When Si_Hf–Si_Hf in ordered Hf0.5Zr0.5O2 (space group Pc, no. 7) (polar orthorhombic phase, Hf and Zr in alternate (001) planes, charge -1, spin 1/2, about C1 symmetry, nucleus: Hf with 7 O at 2.10 to 2.24 Å, 3.68 Å from the atom with the most spin) is calculated with PBEsol on HSE06 geometries (remark: hardly checked against measurements for such a metal; this charge is never the stable one; the isotropic part lacks core polarization), the Hf-177 isotropic HFCC is 13.3 MHz and the ¹⁷⁷Hf dipolar HFC A_dip (A∥ = A_iso + 2A_dip) is -0.25 MHz.

When the point defect Os_Hf in monoclinic HfO2 (charge -3, spin 1/2, about C1 symmetry, nucleus: Hf with 7 O at 2.06 to 2.32 Å and 1 Os at 2.62 Å, 2.62 Å from the atom with the most spin) is calculated with DD-PBE0 on HSE06 geometries (remark: hardly checked against measurements for such a metal; this charge is never the stable one; the isotropic part lacks core polarization), the Hf-177 isotropic HFCC is -10.8 MHz and the ¹⁷⁷Hf dipolar HFC A_dip (A∥ = A_iso + 2A_dip) is -0.80 MHz.

When P_Si–V_O in zircon-type HfSiO4 (charge 0, spin 1/2, about Cs symmetry, nucleus: Hf with 7 O at 2.11 to 2.26 Å, with the most spin) is calculated with r²SCAN on HSE06 geometries (remark: hardly checked against measurements for such a metal; this charge is never the stable one; the orbital term is left out, and may be large; the isotropic part lacks core polarization), the Hf-177 isotropic HFCC is 85.0 MHz and the ¹⁷⁷Hf dipolar HFC A_dip (A∥ = A_iso + 2A_dip) is 9.04 MHz.